Computed values

Task: estimate the PET-OMAD-S (machine-learned potential) result for Ta$_{5}$W$_{4}$Cu [P4/mmm].
Answer: modulus of rigidity (Hill average) 64.66 GPa, Hill Young's modulus E$_{H}$ 176.6 GPa, c$_{11}$ 301.2 GPa, c$_{12}$ 189.1 GPa, c$_{13}$ 170.7 GPa and c$_{33}$ 302.8 GPa

Q: What does r2SCAN meta-GGA give for a neutral missing aluminum atom ($\mathrm{V_{Al}}$) (site 5 of 6) in Al$_{6}$BP$_{7}$ [R3m] (56-site supercell, all Δμ = 0 relative to the elemental phases)?
A: The E$_{f}$ is 5.1 eV.

Q: What does DFT-LDA give for the (10-10) surface of LiTl2TiCl6 [P-3m1] (17.8 Å film)?
A: The average DOS within approximately ±0.2 eV of the Fermi level is 0.706 states/eV per atom, the spin polarization P close to the Fermi level is 99.98 % and the max. atomic spin moment m$_{s}$ is 0.833 μB.

Task: estimate the r2SCAN meta-GGA result for a neutral Cu interstitial in Mn2ZnO6 [P-31m] (27-atom cell) (remark: doubtful).
Answer: average DOS within approximately ±0.4 eV of the Fermi level 0.322 states/eV per atom, spin polarization P close to the Fermi level 87.50 %, net μ$_{spin}$ per cell 13 μB and max. atomic spin moment m$_{s}$ 2.493 μB

Q: What does N12 give for a neutral missing phosphorus atom ($\mathrm{V_{P}}$) (site 1 of 4) in InAl$_{6}$P$_{4}$As$_{3}$ [R3m] (42-site supercell, all Δμ = 0 relative to the elemental phases) (remark: doubtful: it includes the strain energy of another functional's geometry)?
A: The E$_{f}$ is 4.5 eV.

Task: estimate the r2SCAN meta-GGA result for the (10-11) surface of Nb3N2 [R-3c] (8.7 Å film).
Answer: average DOS within approximately ±0.2 eV of the Fermi level 0.408 states/eV per atom

Q: What does HSE06 hybrid DFT give for a lead substitutional on gallium ($\mathrm{Pb_{Ga}}$) in MnGaGe [P4/nmm] (1 of 8 replaced)?
A: The substitutional energy is 1.0 eV.

Q: What does r2SCAN meta-GGA give for a neutral missing indium atom ($\mathrm{V_{In}}$) in Zr$_{2}$TiIn [P4/mmm] (simulation box of 32 atoms)?
A: The average outward displacement of the defect's nearest neighbors is -0.007 Å and the greatest distance moved by any host atom is 0.060 Å.

Q: What does r2SCAN meta-GGA give for a (010) film of Ga3PAs2 (about 10 Å thick ({10-10} on the underlying hexagonal axes), with Sb for the outermost As)?
A: The conduction band minimum below the vacuum level is 3.8 eV.

Q: What does DFT (PBEsol) give for Ca3RhGa3Ge2 [P-62m]?
A: The bulk modulus B is 71 GPa.

Q: What does DFT-LDA give for the (100) surface plane of CaMgGe [P4/nmm] (thickness t = 13.1 Å) (remark: doubtful: the gap is so narrow that the bands may be crossed or inverted)?
A: The calculated E$_{g}$ is 0.0 eV.

Task: estimate the HSE06 hybrid DFT result for neutral silicon on the germanium site ($\mathrm{Si_{Ge}}$) (site 3 of 5) in Sn$_{4}$SiGe$_{5}$ [Cm] (simulation box of 30 atoms).
Answer: average DOS within approximately ±0.4 eV of the Fermi level 0.031 states/eV per atom

Task: estimate the r2SCAN meta-GGA result for the (10$\bar{1}$0) surface plane of SrAu$_{2}$Cu [R$\bar{3}$m] (thickness t = 5.1 Å) (remark: doubtful).
Answer: average DOS within approximately ±0.2 eV of the Fermi level 0.362 states/eV per atom

Q: What does r2SCAN meta-GGA give for CsLiCu$_{2}$Br$_{4}$ [I222]?
A: The m$_{h}$* (harmonic average over directions) is 1.751 m0.

Q: What does DFT (PBEsol) give for MgCd$_{3}$STe$_{3}$ [R3m]?
A: The effective mass of electrons is 0.10 m0.

Q: What does r2SCAN meta-GGA give for HfCoSi [Pnma]?
A: The lattice parameter along the a axis is 6.365 Å, the lattice constant b is 3.811 Å and the unit cell dimension c is 7.032 Å.

Task: estimate the HSE06 hybrid DFT result for neutral nickel on the aluminum site ($\mathrm{Ni_{Al}}$) (14-fold site) in MgNi$_{4}$Al$_{8}$ [C2/m] (simulation box of 26 atoms).
Answer: average DOS within approximately ±0.4 eV of the Fermi level 0.291 states/eV per atom

Q: What does GW (G0W0@r2SCAN) give for an indium substitutional on gallium ($\mathrm{In_{Ga}}$) (site 4 of 4) in Ga$_{4}$Al$_{3}$N$_{7}$ [Cm] (1 of 8 replaced)?
A: The calculated widest DOS gap near the Fermi level E$_{F}$ is 3.843 eV and the calculated electronic gap between occupied and empty levels is 3.843 eV.

Task: estimate the r2SCAN meta-GGA result for the (100) surface plane of NbMo$_{4}$ [I4/m] (thickness t = 10.6 Å).
Answer: workfunction 4.2 eV

Q: What does DFT (PBEsol) give for In substituting for Sr in double perovskite Sr2AlTaO6 [Fm-3m] (1 in 8)?
A: The substitutional energy is 5.9 eV.

Q: What does PET-OMat-S (machine-learned potential) give for Ni6AuAg3InSn [P3m1]?
A: The modulus of rigidity (Hill average) is 36.19 GPa, the Hill Young's modulus E$_{H}$ is 97.92 GPa, the c$_{11}$ is 160.7 GPa, the c$_{12}$ is 83.54 GPa, the c$_{13}$ is 80.94 GPa and the c$_{33}$ is 189.2 GPa.

Task: estimate the DFT (PBEsol) result for Cs2KCdF6 [C2/m].
Answer: lattice parameter along the a axis 11.33 Å, lattice constant b 6.522 Å and unit cell dimension c 6.574 Å

Q: What does MS0 give for a neutral zinc self-interstitial ($\mathrm{Zn_{i}}$) in La$_{2}$Pd$_{3}$Zn$_{6}$ [P31m] (simulation box of 33 atoms)?
A: The average DOS within approximately ±0.4 eV of the Fermi level is 0.450 states/eV per atom.

Q: What does N12 give for a neutral Mo-on-Nb antisite in NbW6Mo [P4/mmm] (32-atom cell)?
A: The average DOS within approximately ±0.4 eV of the Fermi level is 0.456 states/eV per atom.

Task: estimate the MS-PBEl result for Yb5Si3 [P63/mcm].
Answer: average DOS within approximately ±0.4 eV of the Fermi level 0.835 states/eV per atom

Q: What does r2SCAN meta-GGA give for a chromium substitutional on ruthenium ($\mathrm{Cr_{Ru}}$) in BaLaNiRuO$_{6}$ [I$\bar{4}$] (1 of 4 replaced)?
A: The net μ$_{spin}$ per cell is 18 μB and the max. atomic spin moment m$_{s}$ is 1.770 μB.

Q: What does r2SCAN0 give for P substituting for O (site 3 of 5) in B-type Sc2O3 [C2/m] (1 in 27)?
A: The calculated electronic gap between occupied and empty levels is 2.467 eV, the net μ$_{spin}$ per cell is 1 μB and the max. atomic spin moment m$_{s}$ is 0.446 μB.

Q: What does r2SCAN meta-GGA give for SnPb5S3Se3 [Cm]?
A: The crystal density is 7.393 g/cm3, the mean nearest-neighbour (NN) spacing is 2.931 Å, the lattice parameter along the a axis is 22.25 Å, the lattice constant b is 4.276 Å, the unit cell dimension c is 7.436 Å and the lattice angle β of the conventional cell is 109.2 °.

Q: What does BEEF-vdW give for a slab model of the (110) surface of ScAuAgGa (roughly 9 Å in thickness, outermost Ag sites occupied by Li)?
A: The workfunction is 3.2 eV.

Task: estimate the r2SCAN+SOC result for the neutral hydrogen interstitial ($\mathrm{H_{i}}$) in CaAu$_{2}$Ge$_{2}$ [I4/mmm] (25-site supercell, all Δμ = 0 relative to the elemental phases) (remark: doubtful: it includes the strain energy of another functional's geometry).
Answer: E$_{f}$ 0.6 eV

Task: estimate the DFT (PBEsol) result for the (001) surface plane of CaNi$_{4}$Si$_{2}$ [P4$_{2}$/mnm] (thickness t = 5.4 Å).
Answer: average DOS within approximately ±0.2 eV of the Fermi level 0.526 states/eV per atom

Q: What does r2SCAN meta-GGA give for In$_{5}$PAs$_{3}$Sb [Imm2]?
A: The formation enthalpy is -0.3 eV/atom.